free-standing (010) slab of polar orthorhombic (Pca21) HfO₂ with 6 cation layers, polar axis c, with 4 H2O taken up on each face per 26 Å² cell / r2SCAN on r2SCAN+rVV10 geometries (remark: not checked against measurements; some molecules are loosely bound and turn easily; sensitive to the arrangement of H) / absolute vacuum-level difference between the two surfaces 0.00 eV
free-standing (110) slab of polar orthorhombic (Pca21) ZrO₂ with 8 cation layers, polar axis c, with 3 × (O replaced by NH) on each face per 37 Å² cell / r2SCAN+rVV10 (remark: not checked against measurements; sensitive to the arrangement of H) / absolute vacuum-level difference between the two surfaces 0.45 eV / IP − IP_bare (each from the bulk valence band edge and averaged over both faces) -0.29 eV